With r2SCAN, we obtain for ZnGa2SnP4 [I-4, No. 82] a B0 of 81 GPa.

With r2SCAN, we obtain for Ge3NbN5 [P-3m1] a B0 of 86 GPa.